DFT results

Formula & System & Method & Remark & Φ$_{coated}$ − Φ$_{uncoated}$ [eV] \\
\hline
bare (0001)-oriented cobalt surface & ordered monolayer of the phosphonic acid C7H9O3P (R-PO(OH)2 → RPO3H* + ½ H2, R = benzyl), Γ = 3.81 molecules nm⁻², 2/cell & BEEF-vdW on rev-vdW-DF2 geometries & this kind of calculation missed its lab check; such changes were mostly too negative & -1.65 \\
bare (001) face of tetragonal W$_{2}$N adopting the β-Mo$_{2}$N structure & ordered monolayer of the thiol C8H18S (R-SH → RS* + ½ H2, R = octyl), Γ = 3.64 molecules nm⁻², 2/cell & BEEF-vdW on rev-vdW-DF2 geometries & this kind of calculation missed its lab check; such changes were mostly too negative & -0.76 \\